Calculated properties

r2SCAN predicts that CsMgP [P4/nmm] has a lattice thermal conductivity in its best direction at 300 K by the Boltzmann equation in r2SCAN of 4.47 W/(m K).
r2SCAN predicts that AgAlTe2 [I-42d] has a lattice thermal conductivity in its best direction at 300 K by the Boltzmann equation in r2SCAN of 1.64 W/(m K).